1. scandium phosphate (space group No. 82): DFT (PBE) heat of formation -2.86 eV atom⁻¹
2. Mg4Se3S5 (space group No. 1): r²SCAN+D3(BJ)-ATM (remark: doubtful: it includes the strain energy of another functional's geometry) heat of formation -1.00 eV atom⁻¹
3. Cu2ZnTiS4 (space group I-42m): PET-OMAD-S (machine-learned potential) heat of formation -0.77 eV atom⁻¹
4. Al3BSb2As2 (space group No. 25): SevenNet-l3i5 (machine-learned potential) heat of formation -0.08 eV atom⁻¹
5. Ga2TeSe (space group No. 187), P-6m2 chemical order, 5% hetero-pairs: PBE+D3(BJ) heat of formation -0.41 eV atom⁻¹
6. Pb2ZrNbO6 (space group No. 160): DFT (PBE) heat of formation -2.21 eV atom⁻¹
7. InCuOTe (space group No. 25): DFT (PBE) heat of formation -0.45 eV atom⁻¹
8. YGaP2 (space group P3m1): DFT (PBE) heat of formation -0.63 eV atom⁻¹
9. hafnium nitride (space group No. 216): DFT (PBEsol) heat of formation -1.62 eV atom⁻¹ [experiment: HfN (Fm-3m): formation enthalpy = -369.3 kJ/mol (298 K)]
10. Ba2ScNbO6 (space group No. 25): rSCAN heat of formation -3.42 eV atom⁻¹
11. Sr2SnPbO6 (space group Fm-3m): r²SCAN+rVV10 (remark: doubtful: it includes the strain energy of another functional's geometry) heat of formation -2.22 eV atom⁻¹
12. LiYAuP2 (space group No. 47): PBEsol+SOC (remark: doubtful: it includes the strain energy of another functional's geometry) heat of formation -0.81 eV atom⁻¹
13. Mg2SnGeO6 (space group No. 146): r2SCAN meta-GGA (remark: doubtful: it includes the strain energy of another functional's geometry) heat of formation -2.36 eV atom⁻¹
14. NbSi4C5 (space group P3m1): PBE+D2 (remark: doubtful: it includes the strain energy of another functional's geometry) heat of formation -0.10 eV atom⁻¹
15. Ge4Sb2BrI (space group No. 8): RPBE (remark: doubtful: it includes the strain energy of another functional's geometry) heat of formation 0.09 eV atom⁻¹
16. Sc8P3I3 (space group No. 12): DFT-LDA (remark: doubtful: it includes the strain energy of another functional's geometry) heat of formation -0.98 eV atom⁻¹
17. HZO (space group No. 115): r2SCAN meta-GGA (remark: doubtful: it includes the strain energy of another functional's geometry) heat of formation -3.83 eV atom⁻¹
18. lead titanate (space group No. 38): BLYP heat of formation -2.49 eV atom⁻¹ [experiment: PbTiO3 (macedonite, P4mm): formation enthalpy = -1198.7 kJ/mol (298.15 K)]
19. Sn3SiO8 (space group No. 65): DFT (PBEsol) heat of formation -1.94 eV atom⁻¹
20. silver chromium diselenide (space group No. 160), spin-polarized, FM: DFT (PBEsol) heat of formation -0.30 eV atom⁻¹
21. CdZn2S2Te (space group No. 44): MACE-MPA-0 (machine-learned potential) heat of formation -0.61 eV atom⁻¹
22. ZnSiN2 (space group P3m1): DFT (PBE) heat of formation -0.65 eV atom⁻¹
23. A-site-ordered perovskite CaCu3Cr4O12: PBE+U heat of formation -1.89 eV atom⁻¹
24. Mo6C5 (space group No. 12): r2SCAN meta-GGA (remark: doubtful: it includes the strain energy of another functional's geometry) heat of formation -0.01 eV atom⁻¹